When the (111) face of Mn-Ir compound Mn3Ir in Pm-3m (d_slab = 8.2 Å) is calculated with rev-vdW-DF2 (remark: doubtful: the cells may be in different spin or electronic states, so their differences needn't come from the stated change), the net magnetic moment is 0.07 μB/atom.

We ran HSEsol on Co3Pt in I4/mmm and found that its density of states within about 0.2 eV of the Fermi level is 0.368 states/eV per atom, its spin polarisation near the Fermi level is -49.80 % and its largest spin moment on one atom is 2.180 μB.

When thallium indium telluride (TlIn7Te4) in Cm is calculated with DFT-LDA (remark: doubtful: it includes the strain energy of another functional's geometry), the energy of mixing from In2Te and Tl2Te in the P63/mmc structure is 2.168 meV/atom.

We ran r2SCAN meta-GGA on titanium hafnium molybdenum carbide (Ti2HfMoC4) in C2/m and found that its lattice constant a is 10.33 Å, its lattice constant b is 3.120 Å, its lattice constant c is 5.401 Å, its density is 8.106 g/cm³, its mean distance to the nearest neighbour is 2.177 Å and its β of the conventional cell is 100.2 °.

When a V_Zn^0 center in Zr-Zn-In compound Zr3ZnIn2 in P4/mmm (24 atoms per supercell, pure elements as reference) is calculated with r2SCAN meta-GGA, the formation energy is 2.13 eV.

We ran PBEsol+DMFT on a Si_Fe center (next to 8 Fe) in D03 Fe3Ga in Fm-3m (dopant: Si, 8.33%) and found that its largest lasting moment of a d shell in the paramagnet is 2.282 μB and its largest instantaneous moment of a d shell is 2.580 μB.

When the (110) surface of TiTaNbIr in F-43m (8.9 Å film) is calculated with DFT (PBEsol), the work function is 4.54 eV.

When the (010) Ag2Nb3Se6Te surface in Amm2 (d_slab = 5.1 Å) is calculated with r2SCAN meta-GGA, the work function is 4.92 eV.

When NbSi2C3 in Imm2 is calculated with DFT (PBEsol), the bulk modulus is 206 GPa.

When the (001) face of Ba-Y-Bi compound BaYBi in I4/mmm (d_slab = 9.1 Å) is calculated with optB88-vdW, the work function is 0.58 eV.

We ran DFT-LDA on scandium copper telluride (Sc4CuTe) in P21/m and found that its density of states within about 0.4 eV of the Fermi level is 1.157 states/eV per atom.

We ran r2SCAN+rVV10 on an As_Se center (site 1 of 3) in WMo3Se6Te2 in Cm (1 of 12 replaced) and found that its lattice constant a is 6.743 Å, its lattice constant b is 26.45 Å, its lattice constant c is 3.373 Å, its mean distance from the doped site to its 3 nearest neighbours is 2.526 Å and its change in volume per atom is -1.069 %.